Q: What does PET-OMAD-S (machine-learned potential) give for FeSe₂ (Pa-3) (remark: without LO-TO splitting)?
A: The top zone-centre optical mode is 303 cm^-1.

Task: estimate the r²SCAN+D3(BJ) result for Ta2PtAl5 (P4/mmm).
Answer: DOS within ~0.2 eV of EF 0.746 states/eV per atom